* Zn4Ru (110) (space group I4/m), film thickness 4.4 Å: DFT-r2SCAN surface energy 1.2 J m⁻²
* PtAu4 (space group I4/m), neutral Au-on-Pt antisite, 30-atom cell: DFT-PBEsol density of states N(E) averaged over approximately EF ± 0.4 eV 0.338 states/eV per atom
* Mo2TiZrC4 (space group P-1), hafnium replacing zirconium, 1-in-4 replacement: DFT-r2SCAN a-axis lattice constant 3.103 Å, b lattice parameter 5.431 Å, c lattice constant 5.459 Å, average distance from the dopant site to its 6 nearest neighbors 2.260 Å, ΔV_atom/V_atom -0.288 %
* Al2In3N2P3 (100) (space group Imm2), film thickness 3.8 Å: DFT-HSE06 CBM depth below vacuum 3.9 eV
* TaMgGe (100) (space group P4/nmm), film thickness 11.9 Å: HSE12s vacuum work function 4.2 eV
* La5Ag4Cu (space group P4/mmm): r²SCAN+rVV10 E_form -0.2 eV per atom
* Ir2USi2 (100) (space group P4/nmm), film thickness 4.1 Å: DFT-PBEsol (remark: not the ground state) average nearest-neighbor distance ⟨dNN⟩ 2.446 Å, z_max − z_min of the slab's atomic positions 2.782 Å, closest atom–atom distance 2.368 Å
* GdTlSe2 (space group R-3m), (11-20) surface, 8.3 Å film: DFT-PBEsol magnetic moment 1.8 Bohr magnetons per atom
* K2CuVS4 (space group Fddd), P substituting for S, 1 in 16: DFT (LDA) total spin magnetic moment of the cell 1 μB, maximum local spin moment 0.543 μB
* CaCu4Al8 (space group C2/m), Sn substituting for Al (14-fold site), 1 in 16: DFT-PBEsol density of states N(E) averaged over approximately EF ± 0.4 eV 0.259 states/eV per atom
* Fe3Ti2Zr (space group P4/mmm): optB88-vdW density of states N(E) averaged over approximately EF ± 0.4 eV 0.581 states/eV per atom
* Y4AsTe3 (space group I4/mmm): PET-OMat-S (machine-learned potential) E_form -1.4 eV per atom
* WMnBaO6 (space group P312): DFT-HSE06 atomic volume 14 Å³ per atom
* Ga3ZnHf3 (100) (space group C2/m), film thickness 9.5 Å: DFT-HSE06 calculated VBM–CBM gap 0.0 eV
* RhCuNb10 (space group C2/m): HISS+SOC density of states N(E) averaged over approximately EF ± 0.4 eV 0.762 states/eV per atom
* NbVRu2 (space group P4/mmm): DFT-r2SCAN atomic volume 15 Å³ per atom